First-principles data

With DFT-PBEsol, we obtain for BaRu₂BGe₂ in P4/mmm, no. 123 a DOS within ~0.2 eV of EF of 0.343 states/eV per atom, a shear modulus (VRH average) of 71.48 GPa, an E_Hill of 172.4 GPa, a c11 of 309.3 GPa, a c12 of 78.18 GPa and a c13 of 47.16 GPa.

With rMS-RPBEl, we obtain for La₂IrAg in P4/mmm, no. 123 a DOS within ~0.2 eV of EF of 0.710 states/eV per atom and a mean magnitude of the group velocity on the Fermi surface of 5.769 10⁵ m/s.